Computed values

La4Y26HgN30 (P4/mmm, no. 123); r2SCAN meta-GGA; formation energy per atom: -1.8 eV atom⁻¹